Calculated properties

β-Si3N4(0001) surface with OH and NH densities of 6.0 and 6.0 nm⁻², respectively, reaction Mo(MeCp)(CO)2(NO) → Mo(MeCp)(CO)(NO)* + CO (Mo(MeCp)(CO)2(NO) = dicarbonyl(methylcyclopentadienyl)(nitrosyl)molybdenum), in-plane cell area 1.50 nm², pressure of the gas 10 Pa by transition-state theory on optB88-vdW//r2SCAN+rVV10 (remark: r2SCAN+rVV10 missed its lab check on sticking probabilities; a lower path may exist; the slab has a lower form; with estimated vibrations) => log10 of the rate constant of the reaction from the adsorbed state in s⁻¹ (250 °C) -2.0
atomic H on the mono-Cl Si(100) 2×1 dimer surface, adsorbate loading of 0.85 per nm² by r2SCAN+rVV10 (remark: a bond of the surface opens) => deformation energy of the surface 2.39 eV, interaction energy of the deformed adsorbate and surface -3.68 eV, nonlocal dispersion term of the adsorption energy -0.05 eV, zero-point energy change on adsorption 0.22 eV, highest harmonic wavenumber of the adsorbate 2163 cm-1
ZrO2:Sn (polar orthorhombic, Pca2_1) with Sn on 3.12% of cation sites and 1.56% of O sites vacant, the vacancies uncompensated, zero stress, single Zr31SnO63 SQS cell, homogeneous polarization switching with polar and spacer layers interchanged by r2SCAN+rVV10 => mean travel of the anions relative to the cations 0.555 Å, effective charge of an anion over its travel -1.98 e
W solute at the Σ9 (114)[1-10] STGB in bcc Mo, sitting substitutionally on Mo positions, solute excess counted as 1.19 solute atoms per nm² by LAK + Landauer transport (remark: the same calculation in r2SCAN missed its lab check on pure metals' clean boundaries; the solute hardly binds there; the solute's site lies off the boundary plane; may not be converged) => specific resistance added to the clean boundary's 0.001 fΩ m², specific resistance 0.959 fΩ m², mean electron reflection probability 53.2 %, Landauer conductance per area 0.5544 ×10¹⁵ S/m²